Simulation summary

MACE-MPA-0 (machine-learned potential) predicts that triclinic CoPt4Cu5 in P-1, triclinic (remark: without LO-TO splitting) has a highest phonon wavenumber at q = 0 (without LO–TO splitting) of 213 cm^-1. GGA-PBEsol gives orthorhombic MgIn2ZnSn2 in Ibam, orthorhombic a formation energy of -0.01 eV/atom.